Q: What does DFT (r2SCAN) give for Zr4Rh3Ge (Pm)?
A: The stiffness coefficient c<sub>44</sub> is 66.4 GPa, the stiffness coefficient c<sub>55</sub> is 35.3 GPa, the stiffness coefficient c<sub>66</sub> is 70.3 GPa, the stiffness coefficient c<sub>15</sub> is -0.6 GPa, the stiffness coefficient c<sub>25</sub> is 0.2 GPa and the stiffness coefficient c<sub>35</sub> is -6.5 GPa.